First-principles data

[r2SCAN] SrLa5 (space group P4/mmm): formation enthalpy = 0.01 eV per atom
[r2SCAN+rVV10] MgBr2·9H2O (space group C2/c): formation enthalpy = -1.18 eV per atom
[r2SCAN] Hf4V2C3S3 (space group C2/c, monoclinic): formation enthalpy = -1.24 eV per atom
[r2SCAN] GdIr4B4 (space group P4_2/n, tetragonal): formation enthalpy = -0.62 eV per atom
[r2SCAN] LaYNi3 (space group Cmcm): formation enthalpy = -0.30 eV per atom
[r2SCAN] Rh2TaIn (space group P4/mmm, tetragonal): formation enthalpy = -0.54 eV per atom
[r2SCAN] BaPt2In5 (space group Immm): formation enthalpy = -0.67 eV per atom
[r2SCAN] Ba2Sr3In4 (space group P-3m1): formation enthalpy = -0.46 eV per atom
[r2SCAN+rVV10] Ba2OSe (space group P4/nmm, tetragonal): formation enthalpy = -2.58 eV per atom
[r2SCAN] Cu4OF6 (space group P1, triclinic): formation enthalpy = -1.60 eV per atom
[r2SCAN] La3Ni2Si4 (space group C2/m): formation enthalpy = -0.77 eV per atom
[r2SCAN+rVV10] K3NaU2Te6 (space group C2/m): formation enthalpy = -1.21 eV per atom
[r2SCAN] WFe4Pd (space group F-43m, cubic): formation enthalpy = 0.11 eV per atom
[r2SCAN+rVV10] ordered Rb2Se0.5S0.5 (space group P4/mmm, tetragonal): formation enthalpy = -1.24 eV per atom
[r2SCAN] YAuGa (space group Imm2, orthorhombic): formation enthalpy = -0.92 eV per atom
[r2SCAN] TiMoP2 (space group Imm2, orthorhombic): formation enthalpy = -0.98 eV per atom